First-principles data

Ca adatom on a free-standing 1T-SnS2 monolayer containing a single top-layer S vacancy / rev-vdW-DF2 on r²SCAN+rVV10 geometries (remark: the same calculation in r2SCAN+rVV10 missed its lab check) / saddle-point energy for passing through, measured from the free-atom limit: -3.05 eV / ΔE_TS for passing through the sheet (ref. adatom on pristine sheet): 0.85 eV